crystal; space group; system; theory; remark; E_form [eV]
PdF₅; C2/c; neutral Pd-site vacancy (V_Pd), 36-atom host supercell, Pd-rich regime; LDA; doubtful: it includes the strain energy of another functional's geometry; 6.81
LaAlGeO5; C2/c; neutral Ge vacancy, 48-atom cell, from the pure elements; LDA; doubtful: it includes the strain energy of another functional's geometry; 7.37
SrPt3; R-3m; neutral Sr vacancy (16-fold site), 36-atom cell, Pt-rich; r²SCAN+D3(BJ)-ATM; -; 0.41
Sc₂InAl₃N₆; P3̄m1; neutral Sc-on-Al antisite defect (Sc_Al) (site 2 of 2), vs. pure elements, 48 atoms/cell; PBEsol; -; -1.12
Hf4TiS4Se6; P3m1; neutral Hf vacancy (site 3 of 4), 45-atom cell, from the pure elements; rVV10; -; 7.09
Mo₃Ir₂Cu₃; R32; neutral Ir-site vacancy (V_Ir), vs. pure elements, 32 atoms/cell; SOGGA; doubtful: it includes the strain energy of another functional's geometry; 3.44
Mg6Ir; Cmcm; neutral Ir-on-Mg antisite (next to 2 Ir and 7 Mg), 42-atom cell, Ir-rich; PBEsol; -; 0.61
YScInAl; F-43m; neutral Al-on-Y antisite, 32-atom cell, from the pure elements; PBEsol; -; 1.10
Ca₃MgIn₁₂; P4/mmm; neutral In-site vacancy (V_In) (site 5 of 5), vs. pure elements, 32 atoms/cell; PET-MAD-S 1.6 (machine-learned potential); -; 0.56
WIr₂Rh; Amm2; neutral W-site vacancy (V_W) (site 1 of 2), vs. pure elements, 32 atoms/cell; SevenNet-0 (machine-learned potential); -; 3.16
BaUO₄ (barium uranate); Pbcm; neutral O-site vacancy (V_O) (site 2 of 3), vs. pure elements, 24 atoms/cell; HSE06; doubtful: it includes the strain energy of another functional's geometry; 4.94
NaHgBiF₆; P3; neutral F-site vacancy (V_F) (next to 2 Bi, 8 F, 1 Hg and 1 Na), vs. pure elements, 27 atoms/cell; LDA; doubtful: it includes the strain energy of another functional's geometry; 4.32